Task: estimate the r2SCAN meta-GGA result for Li<sub>2</sub>Pd<sub>3</sub>SO<sub>8</sub> (space group R-3m) (remark: doubtful: it includes the strain energy of another functional's geometry).
Answer: formation enthalpy -0.90 eV atom⁻¹

Q: What does DFT (PBE) give for BaHfInSi<sub>2</sub> (space group Cmmm)?
A: The formation enthalpy is -0.24 eV atom⁻¹.